{"compound": "RbAl3C5 (rubidium aluminum carbide)", "space_group": "Amm2, orthorhombic", "method": "GGA-PBEsol", "density of states within about 0.2 eV of the Fermi energy [states/eV per atom]": 0.249}
{"compound": "CrMgPBr", "space_group": "Pmm2, orthorhombic", "system": "strained +4.5% in shear between [010] and [001]", "method": "r²SCAN", "density of states within about 0.2 eV of the Fermi energy [states/eV per atom]": 0.380, "average Fermi velocity [10⁵ m/s]": 2.932, "near-E_F spin polarization [%]": 100, "maximum spin magnetic moment on a single atom [μ_B]": 3.714}